Q: What does HISS give for MnB2GeO6 (space group R-3, rhombohedral) (opposite spins on successive (0001) layers)?
A: The magnetization M is 0.0 Bohr magnetons per atom.

Q: What does DFT (LDA) give for Hf2VS2Se4 (space group Cm, monoclinic)?
A: The magnetization M is 0.1 Bohr magnetons per atom.

Q: What does DFT-PBEsol give for MnAgCuAl intermetallic (space group F-43m, cubic) ((001) plane strained biaxially by +2%, remaining dimensions unchanged)?
A: The magnetization M is 0.9 Bohr magnetons per atom.

Task: estimate the hybrid DFT (HSE06) result for the iron magnesium germanide FeMg6Ge2 (space group P-62m, hexagonal) (-3% isotropic strain within the (11-20) plane).
Answer: magnetization M 0.3 Bohr magnetons per atom

Task: estimate the r2SCAN+rVV10 result for FeNb2Se6 (space group C2/m).
Answer: magnetization M 0.3 Bohr magnetons per atom

Task: estimate the hybrid DFT (HSE06) result for Mg3HfTi2Ag6 intermetallic (space group Cmmm, orthorhombic).
Answer: magnetization M 0.3 Bohr magnetons per atom

Task: estimate the DFT (LDA) result for the cobalt nitride CoN (space group Fm-3m, cubic).
Answer: magnetization M 0.1 Bohr magnetons per atom

Task: estimate the SCAN+rVV10 result for the magnesium iridium oxide Mg2IrO4 (space group P2/m, monoclinic).
Answer: magnetization M 0.1 Bohr magnetons per atom

Task: estimate the optPBE-vdW result for the manganese nitride Mn2N (space group Pbcn, orthorhombic) (ferromagnetic).
Answer: magnetization M 1.3 Bohr magnetons per atom

Task: estimate the hybrid DFT (HSE06) result for the hafnium titanium molybdenum sulfide HfTiMoS6 (space group R3, rhombohedral).
Answer: magnetization M 0.2 Bohr magnetons per atom

Q: What does DFT (r2SCAN) give for the zirconium niobium manganese germanide ZrNbMn2Ge2 (space group P4mm, tetragonal)?
A: The magnetization M is 0.8 Bohr magnetons per atom.

Q: What does DFT-PBEsol give for the magnesium manganese tungsten oxide MgMnW2O8 (space group P2, monoclinic) (↑↑↓ spin order)?
A: The magnetization M is 0.1 Bohr magnetons per atom.

Q: What does vdW-DF-cx give for the cesium calcium manganese telluride Cs2CaMn2Te4 (space group C2/m, monoclinic)?
A: The magnetization M is 0.0 Bohr magnetons per atom.

Task: estimate the r2SCAN+rVV10 result for NbCr2Se5S (space group Cm, monoclinic) (uniaxial strain ∥ [010]: +0.5%).
Answer: magnetization M 0.6 Bohr magnetons per atom

Task: estimate the DFT (r2SCAN) result for ReAgF6 (space group R-3).
Answer: magnetization M 0.2 Bohr magnetons per atom

Q: What does DFT (r2SCAN) give for Fe2PtAu3Ir2 (space group Pmmm) (-0.8% biaxial strain in the (010) plane)?
A: The magnetization M is 1.1 Bohr magnetons per atom.